First-principles data

PET-OMAD-S (machine-learned potential) gives AlB2-type NbB2 (P6/mmm) (+1.6% biaxial strain in the (10-10) plane, other dimensions held) a ΔE vs. the undeformed cell of 8.559 meV/atom and an average in-plane stress (tensile positive) of 9.071 GPa.

DFT (PBEsol) predicts that AsTe2 (C2/m, no. 12) (+3% shear strain between [001] and [010]) has a ΔE vs. the undeformed cell of 0.590 meV/atom and a shear component of the stress tensor of 0.338 GPa.

Tersoff (force field) predicts that 4H-SiC (+1% biaxial strain in the (10-10) plane, other dimensions held) has a ΔE vs. the undeformed cell of 3.678 meV/atom and an average in-plane stress (tensile positive) of 5.718 GPa.

AM05 gives Sc2Se2Te (Immm) (+1% biaxial strain in the (100) plane) a ΔE vs. the undeformed cell of 1.664 meV/atom and an average in-plane stress (tensile positive) of 1.002 GPa.

MACE-MPA-0+D3(BJ) (machine-learned potential) predicts that YVO4 (I41/amd) (+3% shear strain between [001] and [100]) has a ΔE vs. the undeformed cell of 1.545 meV/atom and a shear component of the stress tensor of 1.187 GPa.

SevenNet-0 (machine-learned potential) gives Ba2ZnF6 (P-3m1, no. 164) (-1.5% uniaxial strain along [0001]) a ΔE vs. the undeformed cell of 0.689 meV/atom and a uniaxial stress σ (positive in tension) of -0.931 GPa.

r2SCAN meta-GGA gives In2AlGaP2Sb2 (Cm) (-2.4% biaxial strain in the (010) plane, other dimensions held) a ΔE vs. the undeformed cell of 15.28 meV/atom and an average in-plane stress (tensile positive) of -3.946 GPa.

CHGNet 0.3.0 (machine-learned potential) predicts that ordered Hf0.5Zr0.25Ti0.25O2 (Cmm2, no. 35) (+1.2% biaxial strain in the (001) plane) has a ΔE vs. the undeformed cell of 3.603 meV/atom and an average in-plane stress (tensile positive) of 3.859 GPa.